amorphous oxide with a metal composition of In:Ga:Zn = 4:2:3, O atom (of those within 4 Å) whose 1s level changes most at an O vacancy holding one H (charge -1; with two electrons trapped on metals) by LAK on r²SCAN geometries (remark: such values missed their lab check; a learned potential made the glass; most sites may ionize in a larger cell; some sites include a lasting rearrangement of the glass; most sites are probably less stable than at charge +1) => mean magnitude of the ¹⁷O quadrupolar coupling constant C_Q over 15 sites 3.64 MHz, unsigned ¹⁷O QCC (C_Q), min. over 15 sites 1.69 MHz, ¹⁷O C_Q magnitude (max of 15 sites) 5.30 MHz, SD (1σ) of abs(C_Q) for ¹⁷O over 15 sites 1.22 MHz
α-cristobalite SiO₂ (101) with silanol number αOH = 4.9 nm⁻² (single silanols), C atom (in C16H36MgN4; bonded to 3 H and C; C-C 1.52 Å; one of 8 alike) of reacted bis(N,N'-diisopropylacetamidinato)magnesium (turned into C16H36MgN4 (with H2 from the slab, on O)), coverage 0.61 × 10¹⁴ cm⁻² by HSE06 ΔSCF on r²SCAN+rVV10 geometries (remark: not checked against measurements; other products may be lower) => core-level C 1s binding-energy shift (relative to C bonded to 3 H and C in gaseous Mg(iPr-amd)2, 1.53 Å from its heavy neighbour) 0.53 eV